Simulation summary

HfNi6Sb (space group P4/mmm), neutral Sb vacancy, 32-atom cell; HLE17; density of states N(E) averaged over approximately E<sub>F</sub> ± 0.4 eV 0.555 states/eV per atom
Fr<sub>3</sub>K<sub>2</sub>AgSbP (space group R3m, no. 160); GGA-PBEsol (remark: doubtful); ⟨ε<sub>∞</sub>⟩ 7.886; n<sub>avg</sub> (long-wavelength limit, mean over directions) 2.808
Ru<sub>2</sub>PtGa<sub>4</sub> intermetallic (space group I4/mmm, no. 139), Cu replacing Pt, site fraction 1/4; HSE06 hybrid DFT; density of states N(E) averaged over approximately E<sub>F</sub> ± 0.4 eV 0.260 states/eV per atom
CaMgIn intermetallic (space group P-62m, no. 189), (10-10) surface plane, 13.8 Å slab; GGA-PBEsol; surface formation energy 0.9 J/m2